Crystal & Symmetry & Case & Theory & Remark & Result \\
\hline
Nb3Ru & Fm-3m & substitutional hafnium impurity at the niobium site (Hf_{Nb}) (next to 8 Nb), 1 out of 24 & mBEEF & doubtful: the k-mesh, or the interpolation on it, may be too coarse & density of electronic states g(E) within roughly 0.4 eV on either side of the Fermi level 0.640 states/eV per atom \\
La2Fe4AsPN2 & Amm2 & - & SCAN & - & density of electronic states g(E) within roughly 0.4 eV on either side of the Fermi level 0.525 states/eV per atom; spin polarization near the Fermi level -34.25 %; max. atomic spin moment ms 2.964 μ_B \\
Sc5ZrRu6 & C2/m & substitutional tantalum impurity at the scandium site (Ta_{Sc}) (site 3 of 3), 1 out of 10 & r²SCAN+SOC & - & density of electronic states g(E) within roughly 0.4 eV on either side of the Fermi level 0.656 states/eV per atom \\
Hf8Al2C3N3 & P-3m1 & - & GGA-PBEsol & - & density of electronic states g(E) within roughly 0.4 eV on either side of the Fermi level 0.251 states/eV per atom \\
Y6GeP2Se3 & P-1 & neutral phosphorus-on-selenium antisite (P_{Se}) (site 2 of 2), 36-atom host supercell & r²SCAN+rVV10 & - & density of electronic states g(E) within roughly 0.4 eV on either side of the Fermi level 0.249 states/eV per atom \\
Hf2TiCu4Si4 & C2/m & neutral copper-on-silicon antisite (Cu_{Si}) (next to 6 Cu, 2 Hf and 1 Ti), 33-atom host supercell & HSE06 hybrid DFT & - & density of electronic states g(E) within roughly 0.4 eV on either side of the Fermi level 0.313 states/eV per atom \\
ZrTi5NbN7 & Cm & substitutional selenium impurity at the nitrogen site (Se_{N}) (site 1 of 7), 1 out of 21 & GGA-PBEsol & - & density of electronic states g(E) within roughly 0.4 eV on either side of the Fermi level 0.428 states/eV per atom \\
Heusler HfNi2Al & Fm-3m & substitutional titanium impurity at the hafnium site (Ti_{Hf}), 1 out of 8 & r2SCAN meta-GGA & - & density of electronic states g(E) within roughly 0.4 eV on either side of the Fermi level 0.648 states/eV per atom \\
L12 Ni3Sn & Pm-3m & Ag substituting for Ni, 1 in 24 & DFT-LDA & - & density of electronic states g(E) within roughly 0.4 eV on either side of the Fermi level 0.699 states/eV per atom \\
fcc Fe & Fm-3m & substitutional cobalt atom (Co_{Fe}), dopant: Co, 6.25% & HISS & doubtful: the run may have ended in a false, metastable or unconverged electronic or spin state & density of electronic states g(E) within roughly 0.4 eV on either side of the Fermi level 0.476 states/eV per atom; spin polarization near the Fermi level -51.77 %; net spin magnetisation per cell 48.54 μ_B; max. atomic spin moment ms 3.252 μ_B \\
TiMoAlN & P-3m1 & neutral molybdenum vacancy (V_{Mo}), 32-atom host supercell & r2SCAN meta-GGA & - & density of electronic states g(E) within roughly 0.4 eV on either side of the Fermi level 0.411 states/eV per atom \\
Pt8Au & I4/mmm & neutral N interstitial, 27-atom cell & r2SCAN meta-GGA & - & density of electronic states g(E) within roughly 0.4 eV on either side of the Fermi level 1.202 states/eV per atom \\